{"compound": "CaCuZnAl intermetallic", "space_group": "R3m, #160", "method": "DFT (PBEsol)", "atomic volume [Å^3/atom]": 20}